According to HSEsol, a neutral Ru antisite on the Si site (RuSi) in Ru2Si (C2/m, no. 12) (36-atom cell) has a density of states within about 0.4 eV of the Fermi energy of 0.505 states/eV per atom.